Simulation summary

compound & case & method & remark & phonon frequency (below which 50% of the heat is carried) [THz] & phonon mean free path (below which 50% of the heat is carried) [nm] \\
\hline
4H-SiC & Na replacing Si (NaSi), 4H, Si(k) site, neutral charge state, 3 unpaired electrons, defect concentration 1×10²⁰ cm⁻³, 300 K, RTA & HSE06 (partly with r2SCAN force constants) + T-matrix and Boltzmann transport & the same calculation in r2SCAN missed its lab check; leaves out scattering by the defect's spin or reorientation; the change in the bonds probably reaches beyond the atoms calculated; from a small supercell, whose images affect the defect strongly & 2.6 & 1600 \\